According to r²SCAN+rVV10, triclinic C46H26Cl6 (space group No. 2) has a hole effective mass along [010] of 0.080 mₑ. According to r²SCAN+U, NiMoO4·H2O (space group C2/c) has a hole effective mass along [010] of 1.5 mₑ, a m* of holes at 5° from the a-axis of 2.5 mₑ and a m_h* (5° from c*) of 15 mₑ. According to r²SCAN+U, tetragonal NaAgFeF6 (space group No. 102) has a valence-band hole effective mass within the ab plane of 5.0 mₑ. At the r²SCAN+rVV10 level, orthorhombic C8H16B2CaN4 (space group No. 68) shows a hole effective mass along [100] of 3.6 mₑ, a hole mass parallel to the c-axis of 3.9 mₑ and a hole effective mass along [010] of 3.9 mₑ.